First-principles data

Crystal  Symmetry  Method  DOS within ~0.4 eV of E_F [states/eV per atom]
Na3AgIn2  Fd-3m  GGA-PBE  0.337
monoclinic Zr3NbMoWN6  Cm  LDA  0.311